First-principles data

LuCr2Ga (space group Fm-3m)
functional: r2SCAN+rVV10
formation energy per atom: -0.21 eV per atom

YCuS2 (space group P21/c)
functional: DD-r2SCANH with spin-orbit coupling
calculated band-gap energy: 2.30 eV

SrTl3 (space group Pm-3m), wavelength: 633, thickness: 10
functional: DFT-PBE
smallest eigenvalue of the plasma frequency tensor: 6.85 eV
spectral reflectance at 633 nm: 85 %
plasmonic quality factor −ε_1/ε_2 at 633 nm: 2.70
lightness in CIE L*a*b* colour space: 92
red–green coordinate a*: 1
b*: 7

TlYO2 (space group P63/mmc)
functional: DFT-r2SCAN
electron band mass: 0.67 m₀